PBEsol run on niobium titanium oxide NbTi₃O₈ (space group P2/m) finished: E_form = -3.08 eV atom⁻¹
r²SCAN run on Pd4Ni3 (space group R-3m), spins ferromagnetic (remark: doubtful: it includes the strain energy of another functional's geometry) finished: E_form = 0.03 eV atom⁻¹
PET-OMat-S (machine-learned potential) run on K4PbP2 (space group R-3m) finished: E_form = -0.13 eV atom⁻¹
WC run on NaTi₂CAs (space group P4mm) (remark: doubtful: it includes the strain energy of another functional's geometry) finished: E_form = -0.35 eV atom⁻¹
WC run on hafnium tin selenide HfSnSe₄ (space group Cmmm) (remark: doubtful: it includes the strain energy of another functional's geometry) finished: E_form = -0.66 eV atom⁻¹
PET-OMat-S (machine-learned potential) run on Li-Zr-Ta compound LiZrTa (space group P6₃/mmc) finished: E_form = 0.31 eV atom⁻¹
PET-OMAD-S+D3(BJ) (machine-learned potential) run on TiSiC₂ (space group P3m1) finished: E_form = -0.09 eV atom⁻¹
r²SCAN run on hafnium zirconium platinum selenide HfZrPtSe₆ (space group P3m1) (remark: doubtful: it includes the strain energy of another functional's geometry) finished: E_form = -1.18 eV atom⁻¹
PBE run on indium bismuth sulfide InBiS₂ (space group P-6m2) finished: E_form = -0.13 eV atom⁻¹
PBEsol run on Ag-Cu-Ni-Sn compound AgCu₄NiSn₂ (space group Pm) finished: E_form = -0.02 eV atom⁻¹
RPBE run on B2 NiMn (space group Pm-3m) finished: E_form = -0.12 eV atom⁻¹
PBE run on tantalum niobium vanadium carbide TaNb₂VC₂ (space group Cm) finished: E_form = -0.53 eV atom⁻¹